Calculations on one He atom in SiO2 glass of ordinary density modelled by the bond-switching method (one amorphous cell, at its Si8O8 ring bottleneck, nearest atom 2.12 Å from the center in the gas-free matrix, minimum penetrant–matrix distance He–O 2.34 Å) with r2SCAN+rVV10 (remark: the glass is a bond-switching model) yield a length of the hop over the barrier of 6.0 Å, a largest net move of an atom of the glass in the hop over the barrier of 0.0 Å, a barrier of that single hop from its shallower side (at coarser settings) of 0.23 eV and a barrier of that single hop from its deeper side (at coarser settings) of 0.24 eV.